Simulation summary

- α-cristobalite SiO2(101) with 4.9 single silanols per nm², reaction O-Cu(acac)* + N2H4 → O-Cu(NHNH2)* + Hacac (co-reactant's ligand exchange; following O-H* + Cu(acac)2 → O-Cu(acac)* + Hacac; the grafted Cu is bonded to one O of the surface), 1.63 nm² cell: transition-state theory on HSE06-D3(BJ)//r2SCAN+rVV10 (remark: r2SCAN+rVV10 missed its lab check on barriers; the products lie above the transition state) log10 of the rate of crossing the barrier in s⁻¹ (from the gas at 1 Torr, per free site, 300 °C) -2.2, log10 of the rate of crossing the barrier in s⁻¹ (from the gas at 1 Torr, per free site, 400 °C) -1.6, log10 of the rate constant of crossing the barrier in s⁻¹ (from the adsorbed state, 100 °C) -9.5, log10 of the rate constant of crossing the barrier in s⁻¹ (from the adsorbed state, 200 °C) -4.8, log10 of the rate constant of crossing the barrier in s⁻¹ (from the adsorbed state, 300 °C) -1.6, log10 of the rate constant of crossing the barrier in s⁻¹ (from the adsorbed state, 400 °C) 0.6